DFT results

| Crystal | Symmetry | Theory | Remark | Result |
|---|---|---|---|---|
| HfNb3Ru2N6 | P3m1 | GGA-PBEsol | - | density of states within about 0.4 eV of the Fermi level 0.561 states/eV per atom |
| ZrSi₅C₄Ge₂ | P3m1 | HSE12s | - | density of states within about 0.4 eV of the Fermi level 0.202 states/eV per atom |
| PtNiCoFe | Pmmm | vdW-DF-cx | - | density of states within about 0.4 eV of the Fermi level 0.882 states/eV per atom; spin polarisation near the Fermi level -33.49 %; largest spin moment on one atom 2.834 μB |
| NiPt2Co | P4/mmm | OFR2 | - | density of states within about 0.4 eV of the Fermi level 1.072 states/eV per atom; spin polarisation near the Fermi level -49.65 %; largest spin moment on one atom 2.005 μB |
| Mo2InGaO8 | Imm2 | DFT-LDA | - | density of states within about 0.4 eV of the Fermi level 0.434 states/eV per atom; spin polarisation near the Fermi level 19.18 %; largest spin moment on one atom 0.826 μB |
| V₃HfS₃Se₅ | P3m1 | HLE17 | doubtful | density of states within about 0.4 eV of the Fermi level 0.500 states/eV per atom; spin polarisation near the Fermi level 27.10 %; largest spin moment on one atom 1.925 μB |
| In₃NSb₂ | P3m1 | GGA-PBEsol | - | density of states within about 0.4 eV of the Fermi level 0.193 states/eV per atom |
| Nb3W | Pm-3n | AM05 | - | density of states within about 0.4 eV of the Fermi level 1.208 states/eV per atom |